Mg3PdGa2Al3 in P-62m by r2SCAN+SOC -> mean atomic volume 17.7 Å3/atom
LaPtAs in P-6m2 by PBEsol+SOC -> mean atomic volume 21.8 Å3/atom
ordered Mg0.25Hg0.75S0.5Te0.5 in Amm2 by DFT-r2SCAN -> mean atomic volume 29.9 Å3/atom
In3BN3P in P3m1 by DFT-PBEsol -> mean atomic volume 14.7 Å3/atom
ordered Ga0.5Al0.25In0.25As0.75Sb0.25 in Cm, +2% equibiaxial strain in (100) by vdW-DF2 -> mean atomic volume 29.8 Å3/atom
RbBrF2 in R-3m by r2SCANh -> mean atomic volume 26.9 Å3/atom
Cs4Cu3Ag in Pmm2, +2% biaxial strain in the (001) plane by vdW-DF-cx -> mean atomic volume 38.1 Å3/atom
LaLu3O6 in Pmn21, -1% equibiaxial strain in (100) by DFT-r2SCAN -> mean atomic volume 12.8 Å3/atom
ordered AlP0.6As0.4 in Imm2 by DFT-r2SCAN -> mean atomic volume 21.4 Å3/atom
Li3NbS3Te in R3m, -2% equibiaxial strain in (0001) by DFT-r2SCAN -> mean atomic volume 29.0 Å3/atom
SrAuIn2Ge in I4mm, +0.5% uniaxial strain along [110] by DFT-PBEsol -> mean atomic volume 24.1 Å3/atom
NaIn3P2S2 in P-4m2 by DFT-PBEsol -> mean atomic volume 26.1 Å3/atom